Calculated properties

* InGaZnO₄ (amorphous, quench rate = 270 K/ps), In atom (bonded to 5 O; to 4 O without the defect; 2.79 Å from the defect) at interstitial H (charge -1; as a hydroxyl; nearest metals Ga at 2.5 Å, Zn at 2.6 Å, Ga at 2.6 Å, In at 2.8 Å and Ga at 3.0 Å): DFT-r2SCAN (remark: such values missed their lab check, which had only other elements; a learned potential made the glass; metals trap two of the electrons, and in HSE06 such forms are almost never as stable as charge +1; includes a lasting rearrangement of the glass) quadrupole coupling C_Q of ¹¹⁵In 304 MHz, field-gradient asymmetry η 0.52